Simulation summary

Within r2SCAN, the hexagonal BaMg2Au3(10-10) surface [P6/mmm] is found to have an E_vac − E_F of 2.57 eV.
Within r2SCAN, monoclinic Tm3Y2Pt4 [P2_1/c] is found to have a bulk modulus B of 102 GPa.
monoclinic Zr2CoSi2 [C2/m] was studied in r2SCAN, where its average volume per atom equals 16.0 Å^3/atom.
the hexagonal YCo3Ga2(10-10) surface [P6/mmm] was studied in r2SCAN, where its surface energy γ equals 1.67 J/m^2.
Within HSE06, tetragonal barium acetylide is found to have a calculated direct gap E_g^dir of 3.47 eV.
Within r2SCAN, rhombohedral Tb2FeCo3 [R-3m] is found to have a majority-minus-minority spin polarisation of the current of 3 %, a smallest principal plasma frequency of 3.31 eV, a largest principal value of the plasma frequency tensor of 3.37 eV, a ρλ product of 17.8 10⁻¹⁶ Ω m², a resistivity times electron mean free path along the axis where the product is smallest of 16.5 10⁻¹⁶ Ω m² and a worst-axis ρλ product of 18.5 10⁻¹⁶ Ω m².
Within r2SCAN+rVV10, triclinic TlSbSeS [P-1] is found to have a net magnetic moment μ of 0.00 μB per atom.
monoclinic indium antimonate (InSbO4) [P2/c] was studied in r2SCAN, where its weighted surface energy of the Wulff shape equals 1.354 J/m^2, its percentage area of the main crystallographic form in the equilibrium habit equals 36 %, its equilibrium crystal shape (ECS) flatness equals 1.03, its Wulff shape elongation equals 1.49, its ECS sphericity equals 0.92 and its energy of formation for a particle 5 nanometres in size equals -1.580 eV atom⁻¹.
Within r2SCAN, the tetragonal Cu4CdZnSn2S8(101) surface [P-42m] is found to have a surface energy γ of 0.61 J/m^2.
Within r2SCAN, the monoclinic AgRuTe4(10-2) surface [P2/m] is found to have a surface energy γ of 0.48 J/m^2.
Within HSE06 with spin-orbit coupling where it matters, at 300 K, luzonite-type Ga3AlAs4 is found to have a density of states effective mass of holes calculated with the HSE06 hybrid functional of 0.68 mₑ.
scheelite-type BaWO4 [I41/a] was studied in HSE06, where its calculated direct gap E_g^dir equals 6.35 eV and its calculated band gap including spin-orbit coupling equals 6.25 eV.
Ca7ZnV8O16 [C2/m] was studied in r2SCAN, where its mass per unit volume equals 4.65 g cm⁻³, its energy above the convex hull of competing phases equals 96 meV atom⁻¹ and its cohesive energy per atom equals 5.69 eV atom⁻¹.
trigonal Sc2Rh3Ga [P-3m1] was studied in r2SCAN, where its bulk modulus B equals 169 GPa.
orthorhombic Sc3Cu [Pnma] was studied in r2SCAN, where its formation energy from the elements equals -0.13 eV atom⁻¹.
Within r2SCAN, orthorhombic Hf24CrGe15 [Imm2] is found to have a formation energy from the elements of -0.69 eV atom⁻¹.